Calculated properties

Q: What does HSE06 on r²SCAN geometries give for a Ga atom (neighbours O at 1.81, 1.86, 1.86 and 1.88 Å; nearest metal Ga at 3.00 Å; 4.4 Å from the defect) at an O vacancy (charge +1; the missing O was bonded to 2 Ga and 1 Zn; nearest metals Ga at 1.7 Å, Ga at 2.5 Å, Zn at 2.6 Å, Ga at 2.9 Å and Ga at 3.5 Å) in amorphous 1:4:1 indium-gallium-zinc oxide (remark: a learned potential made the glass; it may ionize in a larger cell; this form is never the stable one in HSE06)?
A: The s-projected atomic spin population (PAW sphere) is 0.009 electrons, the p component of the local spin magnetization in the PAW sphere is 0.007 electrons and the on-site d spin population (PAW sphere) is 0.001 electrons.

Q: What does r²SCAN give for vacancy-mediated migration of Mo in TiSi [Pnma, orthorhombic] (substituting for Ti, with an Ti vacancy partner, cell setting b < c < a, rich conditions bounded by the elemental phases or by spontaneous vacancy formation, other compounds neglected) (remark: this method missed its lab check; diffusion in real samples may be far faster)?
A: The Q with thermal equilibrium vacancies (Ti-rich limit) is 7.05 eV and the Q with thermal equilibrium vacancies (Si-rich limit) is 5.44 eV.

Q: What does optB88-vdW//rev-vdW-DF2 give for the reaction Al(N(CH3)2)(dmap)* → Al(N(CH3)2)* + dmap* on Al/Cu-terminated θ-CuAl2(101) (dmap: 1-dimethylamino-2-propoxide) (remark: the same calculation in rev-vdW-DF2 missed its lab check; DFT didn't follow the whole path)?
A: The transition-state energy relative to the adsorbed reactant is 1.46 eV.

Q: What does LC-ωPBE-D3(BJ)/SMD//B3LYP-D4 give for the HF-assisted H2O2 oxidation of the Si-Si bond of the Si model cluster SiH2(OH)-SiH3 in aqueous solution (3 additional explicit water molecules, 1 M preassociated etchant, stepwise oxidation) (remark: this method missed its lab check; the change with temperature is unreliable)?
A: The decadic logarithm of the Eyring–Polanyi rate per bond in s⁻¹ at 80 °C with the pre-formed etchant complex at 1 mol dm⁻³ is -6.0.

Q: What does transition-state theory on RPBE//r²SCAN+rVV10 give for the etch step *AsH + HF(g) → F (on 1 Ga) + *AsH-H (HF splitting its H-F bond; once the site has reacted with 1 HF) on clean GaAs(110) (1.35 nm² surface cell) (remark: not checked against measurements)?
A: The log10 of the elementary-step rate per free surface site in s⁻¹ from the gas at p = 1 Torr and T = 250 °C is -3.1, the log10 of the elementary-step rate per free surface site in s⁻¹ from the gas at p = 1 Torr and T = 600 °C is -0.6, the log10 k (k in s⁻¹, reaction from the adsorbed state, 25 °C) is -4.6, the log10 k (k in s⁻¹, reaction from the adsorbed state, 250 °C) is 3.1 and the log10 k (k in s⁻¹, reaction from the adsorbed state, 600 °C) is 7.3.

Task: estimate the DD-PBE0 on HSE06 geometries result for the (Mg(In)–Zr(In)) defect complex in bixbyite In2O3 (charge +1, spin 1/2, on the In site with 6 O at a mean 2.18 Å and the In site with 6 O at a mean 2.19 Å, about C1 symmetry, nucleus: O with 4 In at 2.13 to 2.32 Å, 2.66 Å from the atom with the most spin).
Answer: isotropic hyperfine parameter a for ¹⁷O -15.9 MHz, ¹⁷O dipolar hyperfine coupling T (A∥ = a_iso + 2T) -20.7 MHz, ¹⁷O nuclear quadrupole coupling e²Qq/h -1.82 MHz and Voronoi spin population of the atom 0.118 electrons

Task: estimate the PBEsol on HSE06 geometries result for the (As(N)–Sc(Ga)) defect complex in wurtzite GaN [P63mc, hexagonal] (charge +2, spin 1, about Cs symmetry, nucleus: Ga with 4 N at 1.92 to 1.97 Å, 5.01 Å from the atom with the most spin, mean of 2 alike) (remark: rough, as it's sensitive to the k-mesh; the isotropic part lacks core polarization).
Answer: gallium-69 contact hyperfine constant -4.77 MHz and axial hyperfine coupling constant b of ⁶⁹Ga (with A∥ = a + 2b) 2.46 MHz

Q: What does CCSD(T)//ωB97X-D3(BJ) give for the gas-phase formation of InH3 and HF from InH2F and H2 by protonolysis (remark: the same calculation in ωB97M-V missed its lab check on activation energies; its basis overbinds saddles with such heavy atoms, so the barrier is probably too low)?
A: The enthalpy of the singlet transition state relative to the separated reactants at 298 K is 81.3 kJ/mol.

Task: estimate the LAK on r²SCAN geometries result for an O atom (bonded to 2 In and 1 Zn; 2.77 Å from the defect) at an O vacancy (charge +2; the missing O was bonded to 3 In and 1 Zn; nearest metals In at 2.3 Å, Zn at 2.4 Å, In at 2.7 Å, In at 2.8 Å and In at 3.0 Å) in amorphous indium zinc oxide with an atomic In:Zn ratio of 2:1 (remark: such values missed their lab check; a learned potential made the glass; includes a lasting rearrangement of the glass).
Answer: ¹⁷O NMR quadrupolar coupling parameter C_Q 3.15 MHz

Q: What does rev-vdW-DF2 give for decomposition of adsorbed CH2CCHC to adsorbed CH2C and adsorbed CHC on Ir(111) with 3.9 preadsorbed O atoms per nm² (surface cell area 1.03 nm²)?
A: The stretched C–C distance of the dissociating bond in the transition state is 2.09 angstrom, the ν‡ (magnitude of the imaginary frequency, fixed slab) is 450 cm-1, the Bader charge on the adsorbate in the transition state (net) is -0.58 e and the E_ZPE(TS) − E_ZPE(IS) is -0.11 eV.

Q: What does r²SCAN give for the (F(O)–S(O)) defect complex in baddeleyite-type HfO2 (lowest-energy configuration for each charge state) (remark: the pair may not be bound; not checked against measurements)?
A: The lowest principal value of the force dipole tensor at defect charge q = +3, Fermi level at the top of the valence band (positive when it dilates the crystal) is 5.0 eV, the middle of the three eigenvalues of the elastic dipole P, charge state q = +3, Fermi level pinned at the VBM, P > 0 for expansion is 13.7 eV and the largest principal value of the elastic dipole tensor in charge state +3 with the Fermi level at the VBM (positive for lattice expansion) is 21.3 eV.

Task: estimate the r²SCAN with half a core hole result for an O atom (neighbours Ga at 1.89 Å (which has 4 O), Zn at 1.95 Å (5 O), Zn at 1.96 Å (4 O), In at 2.18 Å (6 O)) in amorphous In-Ga-Zn oxide (In:Ga:Zn = 2:1:3) (defect-free, quenched sample 4, 1 eV broadening, energy scale calibrated to ZnO's measured peak) (remark: such values missed their lab check; a learned potential made the glass).
Answer: E_onset (O K-edge, σ = 0.25 Mb) 532.64 eV, center of mass of the O K-edge XAS spectrum between 528 and 548 eV 539.28 eV, energy position of peak 1 of 3 in the O K-edge X-ray absorption near-edge structure 535.0 eV, O K-edge XAS peak position (peak 2 of 3) 537.2 eV and E_peak (O K-edge absorption, peak 3 of 3) 538.9 eV

Task: estimate the rev-vdW-DF2 result for the elementary step CH2CH* → C2H2* + H* on D0₂₃-type ZrAl3(110) with Al termination (remark: this method missed its lab check).
Answer: transition-state energy relative to the adsorbed reactant 0.82 eV

Q: What does DD-r²SCAN give for the (C(O)–Ca(Al)) defect complex in alpha-Al2O3 [R-3c, rhombohedral] (lowest-energy configuration for each charge state) (remark: the pair may not be bound; the supercell may bias an open shell's anisotropy; not checked against measurements)?
A: The lowest principal value of the force dipole tensor at defect charge q = -2, Fermi level at the top of the valence band (positive when it dilates the crystal) is 17.4 eV, the middle of the three eigenvalues of the elastic dipole P, charge state q = -2, Fermi level pinned at the VBM, P > 0 for expansion is 43.2 eV and the largest principal value of the elastic dipole tensor in charge state -2 with the Fermi level at the VBM (positive for lattice expansion) is 46.2 eV.

Task: estimate the optB86b-vdW on r²SCAN geometries result for In migration by the vacancy mechanism in Ta2AlC [P63/mmc] (on Al's site, paired with a vacancy of Al) (remark: not checked against measurements; activation energies built on it missed their lab check).
Answer: in-plane migration barrier, (001) plane 0.65 eV and highest saddle-point energy for solute jumps, relative to the most stable solute–vacancy pair 0.57 eV

Q: What does HISS give for Ga substituting for As near the interface of Al2O3 with the cation-terminated In0.5Ga0.5As(001) surface ((2 Ga, 2 In)-coordinated site in In0.5Ga0.5As, d = 0.7 Å from interface 2, lower cation-terminated (001) face in contact with Al2O3) (remark: one site in one model; includes a wider rearrangement of the stack; the defect moves or rebonds away from this site; not converged with the cell's size; its depth differs with its charge; the same calculation in HSE06 missed its lab check)?
A: The disproportionation energy U_eff for 2 D^q → D^(q+1) + D^(q−1), q = 0 is 0.68 eV.

Q: What does LC-ωPBE-D3(BJ)/SMD//B3LYP-D4 give for Si-Si bond cleavage in Si(SiH3)(OH)2-SiH3 (a cluster model of silicon) by OH⁻ in aqueous solution (explicit solvation by 6 further H2O, 1 mol dm⁻³ etchant, by an associative mechanism) (remark: this method missed its lab check)?
A: The activation free energy at 25 °C (largest rise from the reactants or any earlier minimum) is 52.5 kJ/mol and the log10 of the per-bond transition state theory rate in s⁻¹ at 25 °C in 1 M etchant is 3.6.

Task: estimate the GGA-PBEsol result for In_5 cluster on bare TiSi2(001) with the C54 (Strukturbericht) structure (most stable structure located, not reacted with the substrate) (remark: the same calculation in r2SCAN+rVV10 missed its lab check; rests on an intact structure that is metastable against reacting with the surface; the thin slab distorts; the surface is metastable, as it has a lower form).
Answer: binding energy per atom relative to isolated adatoms (positive = bound) 0.27 eV, binding energy of one atom to the rest of the adsorbed cluster, relative to an isolated adatom (positive if bound) 0.30 eV and E_3 + E_2 − E_N (adsorbed clusters, N the total number of atoms) 0.21 eV

Q: What does RPBE ΔSCF on r²SCAN+rVV10 geometries give for an N atom (bonded to 2 C and Ta, and to Ti of the surface; one of 3 alike) of intact adsorbed Ta(NMe2)5 on bare TiN(100) (coverage 0.86 per nm²) (remark: not checked against measurements)?
A: The core-level N 1s binding-energy shift (relative to N bonded to 2 C and Ta in gaseous Ta(NMe2)5, a mean over 5 such atoms, after adding the adsorbate-free surface's work function) is -1.35 eV.

Q: What does rev-vdW-DF2 with HSE06 band edges give for Ag on In's site in In3AlAs4 [P-43m] (an ordered alloy, with the pure elements as reservoirs) (remark: not checked against measurements)?
A: The energy of defect formation with the Fermi level at the gap centre is 1.86 eV and the preferred defect charge q with the electron chemical potential at mid-gap is -1 e.

Task: estimate the GGA-PBEsol result for the band of the Si-O stretch of OH bonded to Si (mixed with the bend of OH bonded to Si; motion of the slab's own bonds; the lower in wavenumber of 2 such; 3 modes per cell) at the reacting site before the step Al-O-H* + HfCl4 → Al-O-HfCl3* + HCl (earlier: AlMe3 monomer binds at O-H and loses Me as CH4, then H2O replaces the grafted group's Me with OH, releasing CH4 (twice)) on α-cristobalite SiO2(101) surface with 4.9 single silanol groups per nm² (cell area 1.6 nm²) (remark: not checked against measurements).
Answer: infrared band strength per cell for out-of-plane polarisation 300 km/mol

Q: What does r²SCAN-D4//ωB97X-D3(BJ) give for the gas-phase formation of ReF5I and HF from ReF6 and HI by protonolysis (remark: the same calculation in ωB97M-V missed its lab check on transition metals' reaction enthalpies; strong spin-orbit coupling is left out)?
A: The heat of reaction ΔH at 298 K is 11.7 kJ/mol.

Q: What does PBEsol on HSE06 geometries give for the (C(O)–Y(Hf)) defect complex in ordered Hf0.5Zr0.5O2 [Pc, monoclinic] (polar orthorhombic phase, Hf and Zr in alternate (001) planes, charge 0, spin 1/2, on the O site with 2 Hf and 2 Zr at a mean 2.19 Å, about C1 symmetry, nucleus: Zr with 7 O at 1.99 to 2.28 Å, 4.54 Å from the atom with the most spin) (remark: this charge is never the stable one; the sign means little, as η is near 1)?
A: The quadrupolar coupling constant of ⁹¹Zr is -29.9 MHz.

Q: What does HISS give for a P(O) center in β-Ga2O3 [C2/m, monoclinic] (3-fold Ga-coordinated O site, mean distance 1.91 Å, total magnetic moment 1 μB for q = +2 and 0 μB for q = +1, metastable configuration for q = +1) (remark: one charge is never the lowest (negative U); the host also self-traps holes; such barriers missed their lab check, and real ones can be far lower)?
A: The ΔE_b for hole capture, q = +1 (classical, from potential energy curves along the configuration coordinate) is 0.53 eV and the Marcus activation energy for hole capture by the defect in charge state +1 is 0.40 eV.